DFT results

PBE gives hexagonal indium(III) phosphide [P6$_3$/mmc, no. 194] a DOS near E$_F$ (about ±0.2 eV) of 0.370 states/eV per atom, an average v$_F$ of 6.471 10⁵ m/s, a Hill-averaged shear modulus G$_H$ of 23.63 GPa, an E$_{Hill}$ of 63.85 GPa and an energy difference ΔE with respect to the zincblende phase of 304.1 meV atom⁻¹. Experiment gives InP (F-43m) a shear modulus of 33 GPa and a Young's modulus of 95 GPa (polycrystal).